DFT results

1. Mo2PtC(10-10) surface (space group P-3m1, #164), thickness t = 7.5 Å: HSE12s density of states within about 0.2 eV of the Fermi level 0.428 states/eV per atom
2. BaSrCa2Pt (space group P4/mmm, #123): GGA-PBEsol density of states within about 0.4 eV of the Fermi level 0.820 states/eV per atom